We ran MACE-MPA-0 (machine-learned potential) on InGa4AlSb6 (space group P3m1) (remark: without LO-TO splitting) and found that its highest zone-center phonon is 291 cm-1. We ran PBE on Hf4CN2 (space group F222) and found that its density of states within about 0.4 eV of the Fermi level is 0.479 states/eV per atom. When PbBiFeTiO6 (space group Imm2, #44) (+3% biaxial strain parallel to (001)) is calculated with PBEsol (remark: doubtful), the hole mass (harmonic mean over directions) is 1.715 m_e. We ran PBE on FeSb (space group P63/mmc) (remark: doubtful) and found that its density of states within about 0.4 eV of the Fermi level is 1.285 states/eV per atom.